- MgAl2GeN4 (I-42m): PET-MAD-S 1.6 (machine-learned potential) (remark: without LO-TO splitting) highest Γ-point phonon frequency 735 1/cm
- C₁₄H₁₆Cu₂N₈S₄ (P1̄, #2), at 1.5 GPa: r2SCAN+D3(BJ) (remark: without LO-TO splitting) highest Γ-point phonon frequency 3600 1/cm